Crystal	Case	Functional	Remark	Result
bare NiSi (010) substrate (Pnma axes, b < a, c)	Cl atom (bonded to Hf, and to Si of the surface) of intact adsorbed HfCl4, at a coverage of 0.89/nm²	r2SCAN ΔSCF on r2SCAN+rVV10 geometries	not checked against measurements; the thin slab distorts; the surface is metastable, as it has a lower form	core-level Cl 2p3/2 binding-energy shift (relative to Cl bonded to Hf in gaseous HfCl4, after adding the adsorbate-free surface's work function) -1.94 eV; initial-state part of the Cl 2p3/2 shift (relative to Cl bonded to Hf in gaseous HfCl4, after adding the adsorbate-free surface's work function) 0.52 eV; final-state (screening) part of the Cl 2p3/2 shift (relative to Cl bonded to Hf in gaseous HfCl4, after adding the adsorbate-free surface's work function) -2.46 eV
AlN(0001) with 75% NH₂ and 25% NH₃ on the top-layer Al sites	Cl atom (bonded to Al of the surface; accepting 4 H bonds from N) of reacted SiCl4 (split into Cl3H2NSi (with NH2 from the slab, with no bond to the surface) and Cl (on Al)), at a coverage of 1.00/nm²	r2SCAN ΔSCF on r2SCAN+rVV10 geometries	not checked against measurements; the slab has an unscreened polarization field; other products may be lower	core-level Cl 2p3/2 binding-energy shift (relative to Cl bonded to Si in gaseous SiCl4) -3.77 eV; initial-state part of the Cl 2p3/2 shift (relative to Cl bonded to Si in gaseous SiCl4) -2.23 eV; final-state (screening) part of the Cl 2p3/2 shift (relative to Cl bonded to Si in gaseous SiCl4) -1.54 eV
O-covered Ir(111) (0.25 ML, fcc sites, 2×2)	Cl atom (bonded to Hf, and to Ir of the surface; one of 2 alike) of intact adsorbed HfCl4, at a coverage of 0.98/nm²	RPBE ΔSCF on r2SCAN+rVV10 geometries	not checked against measurements	core-level Cl 2p3/2 binding-energy shift (relative to Cl bonded to Hf in gaseous HfCl4, after adding the adsorbate-free surface's work function) -2.19 eV
bare amorphous InGaZnO4	Cl atom (in BCl2; bonded to B, and to Zn of the surface) of reacted BCl3 (split into BCl2 (on O and Zn) and Cl (on Ga)), coverage 0.86 per nm²	HSE06 ΔSCF on r2SCAN+rVV10 geometries	not checked against measurements; one small patch, and a learned potential made the glass; other products may be lower	core-level Cl 2p3/2 binding-energy shift (relative to Cl bonded to B in gaseous BCl3) -0.76 eV
amorphous Al₂O₃ surface at a coverage of 7.2 OH per nm²	Cl atom (bonded to Ge; Cl-Ge 2.23 Å) of intact adsorbed GeCl4, at a coverage of 0.90/nm²	r2SCAN ΔSCF on r2SCAN+rVV10 geometries	not checked against measurements; one small patch, and a learned potential made the glass; the surface is metastable, as it has a lower form; a bond of the surface opens	core-level Cl 2p3/2 binding-energy shift (relative to Cl bonded to Ge in gaseous GeCl4) -2.74 eV; initial-state part of the Cl 2p3/2 shift (relative to Cl bonded to Ge in gaseous GeCl4) -1.73 eV; final-state (screening) part of the Cl 2p3/2 shift (relative to Cl bonded to Ge in gaseous GeCl4) -1.01 eV
α-cristobalite SiO₂(101) surface with 4.9 single silanol groups per nm²	Cl atom (in Cl2H2NZr; bonded to Zr; one of 2 alike) of the adsorbed product of the step O-ZrCl3* + NH3 → O-ZrCl2(NH2)* + HCl (earlier: ZrCl4 binds at O-H and loses Cl as HCl), at a coverage of 0.61/nm²	HSE06 ΔSCF on r2SCAN+rVV10 geometries	not checked against measurements; the product may have lower forms	core-level Cl 2p3/2 binding-energy shift (relative to Cl bonded to Zr in gaseous ZrCl4) -1.32 eV
pristine (001) facet of C54-type TiSi₂	Cl atom (bonded to Ti of the surface; one of 2 alike) of reacted SiH2Cl2 (split into SiH2 (on Si and Ti) and 2 × Cl (on Ti)), at a coverage of 0.64/nm²	r2SCAN ΔSCF on r2SCAN+rVV10 geometries	not checked against measurements; the thin slab distorts; the surface is metastable, as it has a lower form; other products may be lower	core-level Cl 2p3/2 binding-energy shift (relative to Cl bonded to Si in gaseous SiH2Cl2, after adding the adsorbate-free surface's work function) -4.70 eV; initial-state part of the Cl 2p3/2 shift (relative to Cl bonded to Si in gaseous SiH2Cl2, after adding the adsorbate-free surface's work function) -1.66 eV; final-state (screening) part of the Cl 2p3/2 shift (relative to Cl bonded to Si in gaseous SiH2Cl2, after adding the adsorbate-free surface's work function) -3.04 eV
O(2×1)/Mo(110) with threefold-hollow adsorption at θ_O = 0.5	Cl atom (in C3H7Cl2Si; bonded to Si; one of 2 alike) of reacted Si(nPr)Cl3 (split into C3H7Cl2Si (on O) and Cl (on Mo)), at a coverage of 0.89/nm²	PBEsol ΔSCF on r2SCAN+rVV10 geometries	not checked against measurements; other products may be lower	core-level Cl 2p3/2 binding-energy shift (relative to Cl bonded to Si in gaseous Si(nPr)Cl3, after adding the adsorbate-free surface's work function) -0.95 eV
clean RuAl(110) surface	Cl atom (bonded to Al and 2 Ru of the surface) of reacted SiH2Cl2 (split into ClSi (on Ru), 2 × H (on Ru) and Cl (on Al and Ru)), at a coverage of 1.00/nm²	RPBE ΔSCF on r2SCAN+rVV10 geometries	not checked against measurements; other products may be lower	core-level Cl 2p3/2 binding-energy shift (relative to Cl bonded to Si in gaseous SiH2Cl2, after adding the adsorbate-free surface's work function) -2.90 eV
clean Ru(0001) surface	Cl atom (bonded to 3 Ru of the surface) of reacted SiMe3Cl (split into C3H9Si (on Ru) and Cl (on Ru)), at a coverage of 0.99/nm²	PBEsol ΔSCF on r2SCAN+rVV10 geometries	not checked against measurements; other products may be lower	core-level Cl 2p3/2 binding-energy shift (relative to Cl bonded to Si in gaseous SiMe3Cl, after adding the adsorbate-free surface's work function) -1.11 eV
clean Rh(111) surface	Cl atom (bonded to Si) of intact adsorbed SiCl4, at a coverage of 1.01/nm²	r2SCAN ΔSCF on r2SCAN+rVV10 geometries	not checked against measurements; at best metastable, as a reacted form is lower; a charge-transfer final state, so the main line may lie higher	core-level Cl 2p3/2 binding-energy shift (relative to Cl bonded to Si in gaseous SiCl4, after adding the adsorbate-free surface's work function) -0.82 eV; final-state (screening) part of the Cl 2p3/2 shift (relative to Cl bonded to Si in gaseous SiCl4, after adding the adsorbate-free surface's work function) -1.93 eV
Si(100)-(2×1), with one OH and one H on each dimer, and every OH on the same side of the row	Cl atom (in BCl2; bonded to B; one of 2 alike) of reacted BCl3 (split into BCl2HO (with OH from the slab, with no bond to the surface) and Cl (on Si)), coverage 0.85 per nm²	r2SCAN ΔSCF on r2SCAN+rVV10 geometries	not checked against measurements; other products may be lower	core-level Cl 2p3/2 binding-energy shift (relative to Cl bonded to B in gaseous BCl3) -2.33 eV; initial-state part of the Cl 2p3/2 shift (relative to Cl bonded to B in gaseous BCl3) -1.25 eV; final-state (screening) part of the Cl 2p3/2 shift (relative to Cl bonded to B in gaseous BCl3) -1.08 eV